Computed values

Q: What does PBEsol give for the HfCoAl2(001) surface in Cmcm (16.5-Å-thick slab)?
A: The E_surf is 2.19 J/m^2.

Q: What does r2SCANh give for C substituting for O (site 3 of 8) in SiO2 in P1 (1 in 32)?
A: The calculated energy separation between the highest filled and lowest empty states is 4.130 eV, the total magnetic moment per cell is 2 μ_B and the largest local spin magnetic moment μ_spin is 0.880 μ_B.

Q: What does r2SCAN+D3(BJ)-ATM give for a neutral palladium vacancy defect (VPd) (site 1 of 3) in Yb3Pd4 in R-3 (cell size N_atoms = 28)?
A: The N(E) within ~0.4 eV of E_F is 7.167 states/eV per atom.

Task: estimate the AM05 result for Mn2V2Cr3Ru in Pmmm (remark: doubtful: it includes the strain energy of another functional's geometry).
Answer: mixing energy relative to V4Cr3Ru and Mn4Cr3Ru in the Pmmm structure -10.18 meV atom⁻¹

Q: What does PBEsol give for a neutral Rb interstitial in Rb2CN2 in C2/m (35-atom cell)?
A: The total magnetic moment per cell is 1 μ_B and the largest local spin magnetic moment μ_spin is 0.045 μ_B.

Q: What does r2SCAN give for the In5GaAs2Sb4(100) surface in C2 (20.1-Å-thick slab)?
A: The CBM depth below vacuum is 4.43 eV.

Task: estimate the PBEsol result for a silver atom occupying a platinum lattice site (AgPt) (site 1 of 4) in Pt9ZnIn2 in P4/mmm (1-in-18 replacement).
Answer: N(E) within ~0.4 eV of E_F 0.697 states/eV per atom

Q: What does HSE06 give for a gallium atom occupying a platinum lattice site (GaPt) in fluorite-type platinum dialuminide in Fm-3m (1-in-16 replacement) (remark: doubtful)?
A: The ΔE_sub is 2.37 eV.

Q: What does r2SCAN give for Te substituting for P in CrCoP in Pnma (1 in 8)?
A: The N(E) within ~0.4 eV of E_F is 0.821 states/eV per atom, the spin polarization near the Fermi level is 28.74 %, the total magnetic moment per cell is 22.09 μ_B and the largest local spin magnetic moment μ_spin is 2.668 μ_B.

Task: estimate the HSE06 result for a neutral molybdenum vacancy defect (VMo) (site 2 of 4) in ordered MoS0.25Te1.75 in P1 (24-atom cell, chemical potentials of the pure elements) (remark: doubtful: it includes the strain energy of another functional's geometry).
Answer: ΔE_f 3.62 eV

Task: estimate the r2SCAN result for a germanium atom occupying a silicon lattice site (GeSi) in Hf4SiN2 in Cmcm (1-in-4 replacement).
Answer: N(E) within ~0.4 eV of E_F 0.349 states/eV per atom

Q: What does r2SCAN give for KRuO3 in P21/c?
A: The calculated band gap E_g is 0.88 eV.

Q: What does HSE12s+SOC give for the BaScAu(100) surface in P4/nmm (7.2-Å-thick slab)?
A: The calculated band gap E_g is 0.00 eV.

Q: What does vdW-DF-cx give for the ScPd6Ga2(110) surface in C2/m (7.7-Å-thick slab)?
A: The work function φ is 4.52 eV.

Task: estimate the r2SCAN+rVV10 result for Ga substituting for Cd (site 3 of 4) in Cd4Zn2SeTe5 in P1 (1 in 8) (remark: doubtful: the moment doesn't fit the electron count, so bands are partly filled on this k-mesh).
Answer: calculated largest energy gap near the Fermi level 0.241 eV and calculated energy separation between the highest filled and lowest empty states 0.000 eV

Q: What does r2SCAN give for K2NiCl4 in I4/mmm?
A: The calculated band gap E_g is 1.03 eV.